First-principles data

[HSE06] Al3GeCN3 (space group Pm): atomic volume = 10.8 Å³/atom
[r2SCAN] monoclinic SrRh3P2 (space group #12): K_0 = 154 GPa
[HSE06 with spin-orbit coupling] chalcopyrite ZnSiP2: calculated band gap E_g = 1.98 eV [experiment: band gap = 2.05 eV (chalcopyrite, single crystal, 298 K, approximate value)]
[r2SCAN] orthorhombic Cu3AuGa (space group #62): shear modulus of elasticity = 37 GPa, Young's modulus (Y) = 102 GPa